{"formula": "Nb2Ni3Ge", "sg": "P63/mmc", "xc": "DFT-r2SCAN", "Nb 4d PDOS per atom integrated over occupied states": 4.3, "band center ε_4d − E_F of occupied Nb states [eV]": -2.41, "Ni 3d PDOS per atom integrated over occupied states": 8.8, "band center ε_3d − E_F of occupied Ni states [eV]": -2.40, "Ge 4s PDOS per atom integrated over occupied states": 1.3, "band center ε_4s − E_F of occupied Ge states [eV]": -10.00}
{"formula": "ZnRhSm", "sg": "Pnma, #62", "xc": "DFT-r2SCAN", "ħω_p (intraband, unscreened) [eV]": 3.89, "minimum principal-axis bare plasma energy ħω_p,min [eV]": 3.00, "ħω of the lowest plasmon [eV]": 13.10, "solar energy absorption of an opaque layer [%]": 40, "visible transmittance T_vis at a film thickness of 10 nm [%]": 20, "bandwidth of hyperbolic dispersion [eV]": 0.00}
{"formula": "CaAg8Ga4", "sg": "I4/mmm", "xc": "DFT-r2SCAN", "Ag 4d PDOS per atom integrated over occupied states": 9.8, "band center ε_4d − E_F of occupied Ag states [eV]": -5.23, "Ga 4s PDOS per atom integrated over occupied states": 1.2, "band center ε_4s − E_F of occupied Ga states [eV]": -7.03, "Ga 4p PDOS per atom integrated over occupied states": 2.8, "band center ε_4p − E_F of occupied Ga states [eV]": -3.52}
{"formula": "HgY5Se4", "sg": "I4/m, #87", "xc": "r2SCAN+rVV10", "L*": 71, "a*": 2, "b* value": 8, "C*_ab": 8}
{"formula": "YLa2Cs3Te6", "sg": "C2/m, #12", "xc": "r2SCAN+rVV10", "electron mass 2° off the ab-plane normal [m0]": 0.63, "electron mass transverse to that direction [m0]": 0.50}
{"formula": "Cu2Sr3O6", "sg": "I4/mmm, #139", "xc": "DFT-r2SCAN", "Pugh's ductility index (B/G)": 1.92, "v_l [km/s]": 6.02, "v_t [km/s]": 3.33, "average speed of sound [km/s]": 3.71, "Debye temperature [K]": 466, "minimal lattice thermal conductivity (k_min) [W/mK]": 1.3}
{"formula": "NiZrHf", "sg": "Cm, #8", "xc": "DFT-r2SCAN", "plasma frequency ω_p [eV]": 2.90, "Fermi velocity v_F (rms) [×10⁵ m/s]": 2.57, "ρ_0 × λ [×10⁻¹⁶ Ω m²]": 16.1, "lowest plasma frequency ω_p [eV]": 2.38, "ħω_p (max) [eV]": 3.39, "product of bulk resistivity and mean free path (ρ_0λ) along the optimal axis [×10⁻¹⁶ Ω m²]": 12.3}
{"formula": "LaYSb2O8", "sg": "I-4", "case": "121Sb Mössbauer spectrum", "xc": "DFT-r2SCAN", "mean IS (vs. InSb) [mm/s]": 6.55}
{"formula": "Ir4CuB3", "sg": "Pmmm", "case": "193Ir Mössbauer spectrum", "xc": "DFT-r2SCAN", "⟨δ⟩ relative to Ir metal [mm/s]": -0.45}
{"formula": "CoSbF5", "sg": "C2/c, #15", "xc": "DFT-HSE06", "calculated band gap E_g [eV]": 4.65}
{"formula": "AlNi4Ti3", "sg": "P4/mmm, #123", "xc": "DFT-r2SCAN", "remark": "metallic, and in good metals electrons carry most of the heat", "Pugh's ductility index (B/G)": 3.94, "v_l [km/s]": 5.99, "v_t [km/s]": 2.61, "average speed of sound [km/s]": 2.95, "Debye temperature [K]": 373, "minimal lattice thermal conductivity (k_min) [W/mK]": 1.1}
{"formula": "CsKMg2As2", "sg": "P4mm", "xc": "r2SCAN+rVV10", "volume [Å3/atom]": 28.8}